Calculated properties

According to MACE-MPA-0+D3(BJ) (machine-learned potential), HgZnSe2 [P3m1] (+1.5% shear strain between [11-20] and [1-100]) has a lowest optical phonon at the zone centre (negative if imaginary) of 25.79 cm⁻¹.
According to HSE06, Ge3Si [P-6m2] has a calculated smallest direct gap of 0.739 eV.